DFT results

At the HSE level, neutral antisite scandium on the arsenic sublattice (Sc_As) in SrScAs (P4/nmm, #129) (48-atom simulation cell, with respect to the elemental phases) (remark: doubtful: it includes the strain energy of another functional's geometry) shows a formation energy E_f of 5.21 eV. According to optB88-vdW, a neutral Sn vacancy in Pd5SnSi (P4/mmm) (28-atom cell, from the pure elements) (remark: doubtful: it includes the strain energy of another functional's geometry) has a formation energy E_f of 2.50 eV. According to PET-OMat-S (machine-learned potential), a neutral ruthenium-site vacancy (V_Ru) (site 1 of 3) in La2Ru3CoGa4 (P-4m2, #115) (30-atom simulation cell, with respect to the elemental phases) has a formation energy E_f of 0.17 eV. At the HSE level, neutral antisite selenium on the mercury sublattice (Se_Hg) (next to 4 S) in Hg2Zn2S3Se (Cm, #8) (32-atom simulation cell, with respect to the elemental phases) shows a formation energy E_f of 2.26 eV. According to AM05, a neutral gallium-site vacancy (V_Ga) in Fe2GaAl (Fm-3m, #225) (32-atom simulation cell, with respect to the elemental phases) (remark: doubtful: it includes the strain energy of another functional's geometry) has a formation energy E_f of 2.78 eV. At the GGA-PBEsol level, a neutral native aluminum interstitial (Al_i) in HfRh2Al5 (I4/mmm, #139) (40-atom simulation cell, with respect to the elemental phases) shows a formation energy E_f of 1.71 eV. At the GGA-PBEsol level, neutral antisite scandium on the indium sublattice (Sc_In) (site 2 of 2) in Sc4NiIn3 (P4/mmm, #123) (32-atom simulation cell, with respect to the elemental phases) shows a formation energy E_f of 0.92 eV. At the SevenNet-l3i5 (machine-learned potential) level, neutral antisite zinc on the nickel sublattice (Zn_Ni) (11-fold site) in ZrNi5Zn7 (C2, #5) (26-atom simulation cell, with respect to the elemental phases) shows a formation energy E_f of 0.29 eV. According to GGA-PBEsol, a neutral native boron interstitial (B_i) in Mg3BN3 (P63/m, #176) (28-atom simulation cell, with respect to the elemental phases) has a formation energy E_f of 3.83 eV. According to vdW-DF3-opt2, neutral interstitial hydrogen (H_i) in YPt2Cu (P4/mmm, #123) (32-atom simulation cell, with respect to the elemental phases) (remark: doubtful: it includes the strain energy of another functional's geometry) has a formation energy E_f of 0.57 eV. According to OFR2, a neutral oxygen-site vacancy (V_O) (next to 1 Fe and 1 Mn) in Sr2MnFeO6 (P4/mmm, #123) (40-atom simulation cell, with respect to the elemental phases) (remark: doubtful: it includes the strain energy of another functional's geometry) has a formation energy E_f of 1.98 eV. According to AM05, a neutral barium-site vacancy (V_Ba) in Ba2AuN2 (P-1, #2) (30-atom simulation cell, with respect to the elemental phases) (remark: doubtful: it includes the strain energy of another functional's geometry) has a formation energy E_f of 2.93 eV. According to PET-OMat-S (machine-learned potential), a neutral Cu vacancy (site 1 of 2) in CaMg6Cu6 (C2/m) (26-atom cell, from the pure elements) has a formation energy E_f of 0.90 eV. According to MACE-MPA-0 (machine-learned potential), a neutral Y vacancy in Y3In4 (R-3) (28-atom cell, Y-rich) has a formation energy E_f of 1.51 eV. According to GGA-PBEsol, a neutral nickel-site vacancy (V_Ni) (site 4 of 4) in Ni9CuSi2 (P4/mmm, #123) (48-atom simulation cell, with respect to the elemental phases) has a formation energy E_f of 1.55 eV. According to mBEEF, neutral interstitial boron (B_i) in Pd2CuIn (P4/mmm, #123) (32-atom simulation cell, with respect to the elemental phases) (remark: doubtful: it includes the strain energy of another functional's geometry) has a formation energy E_f of 0.48 eV. At the GGA-PBEsol level, neutral antisite cobalt on the nickel sublattice (Co_Ni) in IrCoNi2Al4 (R-3m, #166) (32-atom simulation cell, with respect to the elemental phases) shows a formation energy E_f of 0.02 eV. At the vdW-DF-C09 level, a neutral Li interstitial in Ca4Bi6O13 (Amm2) (46-atom cell, from the pure elements) (remark: doubtful: it includes the strain energy of another functional's geometry) shows a formation energy E_f of -0.90 eV. According to GGA-PBEsol, a neutral Se vacancy (3-fold site) in Ga2SSe2 (Cm) (30-atom cell, from the pure elements) has a formation energy E_f of 2.62 eV. At the r²SCAN level, a neutral sulfur-site vacancy (V_S) (site 1 of 3) in Mg2Zn4S3Se3 (Cm, #8) (24-atom simulation cell, with respect to the elemental phases) (remark: doubtful: it includes the strain energy of another functional's geometry) shows a formation energy E_f of 4.21 eV. According to PET-MAD-S 1.6+D3(BJ) (machine-learned potential), a neutral cadmium-site vacancy (V_Cd) (site 1 of 3) in CdSe (R3m, #160) (Cd-rich limit, 42-atom supercell) has a formation energy E_f of 3.38 eV. According to r²SCAN+rVV10, neutral interstitial hydrogen (H_i) in Mn6N (C2/m, #12) (Mn-rich limit, 28-atom supercell) (remark: doubtful: it includes the strain energy of another functional's geometry) has a formation energy E_f of 0.41 eV. According to MACE-MPA-0+D3(BJ) (machine-learned potential), a neutral oxygen-site vacancy (V_O) in HfPt2O6 (P-31m, #162) (27-atom simulation cell, with respect to the elemental phases) has a formation energy E_f of 2.90 eV. At the GGA-PBEsol level, neutral antisite tin on the indium sublattice (Sn_In) (site 4 of 5) in MgIn12Sn3 (P4/mmm, #123) (32-atom simulation cell, with respect to the elemental phases) shows a formation energy E_f of -0.03 eV.